Calculated properties

Formula  Symmetry  Case  Method  Remark  Result
GeLaRh  I41md, No. 109  (110) face, film thickness 6.1 Å  HSE06  -  work function 2.4 eV
MnHfAs2  P-3m1  -  HSE06  doubtful  formation energy -0.8 eV per atom